Calculated properties

gas-phase dissociation GeMe2(NH2)2 → GeMe2(NH2) + NH2 by r2SCAN-D4//ωB97X-D3(BJ) (remark: not checked against measurements) → bond dissociation energy at 0 K 3.46 eV
low-density a-InGaZnO<sub>4</sub> (ρ = 5.53 g/cm³), Zn atom (bonded to 4 O at 1.95 to 2.02 Å), defect-free, quenched sample 7 by LAK on r2SCAN geometries (remark: such values missed their lab check; a learned potential made the glass) → quadrupole coupling C_Q of ⁶⁷Zn 27.7 MHz